First-principles data

LiCaAs [#186] by r2SCAN+rVV10 => net magnetic moment μ 0.0 μ_B/atom
Dy2CF2 [#129] by DFT-HSE06 (remark: 4f levels left out) => computed band gap 0.0 eV
NaCu3Ti4O12 [Im-3], (100) surface, slab: large by DFT-r2SCAN => adsorption energy E_ads of H at the r2SCAN level -2.28 eV
Cu15TaNb4S20(001) surface [#111], same orientation, cut at a different position by DFT-r2SCAN (remark: may be polar) => surface energy per unit area 0.7 J/m^2